Simulation summary

With EAM (force field), we obtain for Co2Pt2CuNi (Pmn21) (superlattice with a 2 + 2 repeat) a volume of 12.1 Å³/atom.